First-principles data

CoPtNi3Al3 (space group Pm), neutral Al vacancy (site 1 of 3), 24-atom cell / DFT (r2SCAN) / electronic density of states near the Fermi level (within about 0.4 eV): 0.685 states/eV per atom
O2Si (space group P6322), Mg_Si center, 8.33% Mg doping / DFT (r2SCAN) / unit cell dimension a: 5.098 Å / lattice parameter c: 8.711 Å / doped-site bond distance d_avg, averaged over the 4 nearest neighbours: 1.914 Å / volumetric strain based on volume per atom: 4.234 %